* hexagonal ZnWN2 (P63mc, #186), (10-13)-oriented surface: DFT-r2SCAN (remark: may be polar) surface formation energy 2.2 J/m²
* wurtzite BeSe: HSE06 with spin-orbit coupling where it matters, averaged at 300 K, over all directions direction-averaged hole mass from HSE06 0.61 m0
* Mg3GaN (Pm-3m): DFT-r2SCAN mean atomic volume 15 Å³ per atom
* orthorhombic Ti2TcAl (Cmcm, #63), (110)-oriented surface: DFT-r2SCAN surface formation energy 2.2 J/m²
* tetragonal Mg5Pd6Bi (P4/mmm, #123): DFT-r2SCAN B_0 103 GPa
* tetragonal MgSiB2 (P42/mmc, #131), (112)-oriented surface: DFT-r2SCAN work function 4.2 eV
* MgAl2SnN4 (Pmn21), (100) surface: DFT-r2SCAN surface formation energy 2.1 J/m²
* triclinic Ba7Sr16CdFe16N32 (P1, #1): DFT-r2SCAN volumetric mass density 4.67 g cm⁻³, cohesive energy 4.40 eV atom⁻¹